Simulation summary

[r2SCAN, from the optical spectrum] rock-salt YS [Fm-3m]: plasma energy of the free electrons = 6.89 eV
[r2SCAN, from the optical spectrum] Pd6Te [R-3m, No. 166]: plasma energy of the free electrons = 4.63 eV
[r2SCAN, from the optical spectrum] Ti3VC4 [Cmmm, No. 65]: plasma energy of the free electrons = 4.64 eV
[r2SCAN, from the optical spectrum] La2ZnBi4 [P-4m2, No. 115]: plasma energy of the free electrons = 4.67 eV
[r2SCAN, from the optical spectrum] Sn5SbTe4 [I4/mmm, No. 139]: plasma energy of the free electrons = 3.11 eV
[PBEsol, from the optical spectrum] rock-salt YTe [Fm-3m], wavelength: 800, thickness: 10: plasma energy of the free electrons = 5.85 eV
[PBEsol, from the optical spectrum] ZnAl5O8 [F-43m, No. 216], wavelength: 633, thickness: 10: plasma energy of the free electrons = 3.01 eV
[r2SCAN, from the optical spectrum] Ac3Pt7Cu2 [R-3m]: plasma energy of the free electrons = 2.94 eV